| Formula | Case | Method | Remark | Thermochemical threshold energy at 0 K [eV] |
|---|---|---|---|---|
| fragmentation of gaseous Ta(OH) into Ta⁻ and OH upon electron attachment | - | ωB97M-V//ωB97X-D3(BJ) | not checked against measurements; an atom's spin-orbit lowering may be too small | 4.90 |
| the gas-phase dissociative electron attachment e⁻ + Ge(OH)(OiPr) → Ge(OiPr)⁻ + OH | - | B2GP-PLYP-D3(BJ)//ωB97X-D3(BJ) | not checked against measurements | 3.88 |
| appearance of O⁺ from gaseous NO₂ under electron impact (co-products: NO + 2 e⁻) | - | ωB97M-V//ωB97X-D3(BJ) | not checked against measurements; unsure, as CCSD(T) disagrees | 16.89 |
| gas-phase dissociative ionization e⁻ + NHEt → C2H5 + NH⁺ + 2 e⁻ | parent molecule: ethylaminyl radical | ωB97M-V//ωB97X-D3(BJ) | not checked against measurements; a ground state's spin is unsure | 16.81 |
| electron-impact ion-pair formation from gas-phase RuCl₂(OH) giving RuCl(OH)⁺ and Cl⁻ | - | B2GP-PLYP-D3(BJ)//ωB97X-D3(BJ) | not checked against measurements; a ground state's spin is unsure | 8.21 |
| the gas-phase dissociative electron attachment e⁻ + InMe(AsH3) → In(AsH3)⁻ + CH3 | - | B2GP-PLYP-D3(BJ)//ωB97X-D3(BJ) | not checked against measurements | 1.87 |
| the gas-phase dissociative electron attachment e⁻ + 1-C6H12 → CH2CHCH2CH2CH2⁻ + CH3 | parent molecule: 1-hexene | CCSD(T)//ωB97X-D3(BJ) | not checked against measurements | 3.64 |
| the gas-phase dissociative ionization e⁻ + AlH3(NHMe2) → AlH2(NHMe2) + H⁺ + 2 e⁻ | - | ωB97M-V//ωB97X-D3(BJ) | not checked against measurements | 17.30 |
| the gas-phase dissociative ionization e⁻ + TiF4(NH3) → TiF3(NH3)⁺ + F + 2 e⁻ | - | B2GP-PLYP-D3(BJ)//ωB97X-D3(BJ) | not checked against measurements | 12.60 |
| the gas-phase dissociative electron attachment e⁻ + Mo(iPr)F5 → Mo(iPr)F4⁻ + F | - | r²SCAN-D4//ωB97X-D3(BJ) | not checked against measurements | 1.38 |
| OH⁻ formation from SnF(OH) by gas-phase DEA with loss of neutral SnF | - | PBE0-D3(BJ)//ωB97X-D3(BJ) | not checked against measurements | 2.42 |
| OH⁻ formation from Os(OH)₃ by gas-phase DEA with loss of neutral Os(OH)₂ | - | r²SCAN-D4//ωB97X-D3(BJ) | not checked against measurements; includes a large, rough spin-orbit shift; a ground state's spin is unsure | 1.98 |
| the gas-phase dissociative electron attachment e⁻ + TaHCl2 → TaCl2⁻ + H | - | PBE0-D3(BJ)//ωB97X-D3(BJ) | not checked against measurements; a ground state's spin is unsure | 1.63 |
| gas-phase ion-pair formation e⁻ + BF3(py) → BF2(py)⁺ + F⁻ + e⁻ | py: pyridine | ωB97M-V//ωB97X-D3(BJ) | not checked against measurements | 8.37 |
| dissociative attachment process e + ZnFI → F⁻ + ZnI in the gas phase | - | PBE0-D3(BJ)//ωB97X-D3(BJ) | not checked against measurements | 1.70 |
| gas-phase dissociative electron attachment e⁻ + GeCl3(NHtBu) → GeCl2(NHtBu)⁻ + Cl | - | B2GP-PLYP-D3(BJ)//ωB97X-D3(BJ) | not checked against measurements | 0.79 |